First-principles data

Within r2SCAN, Ga2PdRh3 (#10) is found to have a volumetric mass density of 11.06 g cm⁻³, a nearest-neighbor distance averaged over all atoms of 2.579 angstrom, an a of 4.447 angstrom, a cell length b of 2.905 angstrom, a cell length c of 6.551 angstrom and a conventional unit-cell parameter β of 100.4 °.

Within HSE06, NNb (#8) is found to have a N(E) within ~0.2 eV of E_F of 0.219 states/eV per atom and an average v_F of 3.337 10⁵ m/s.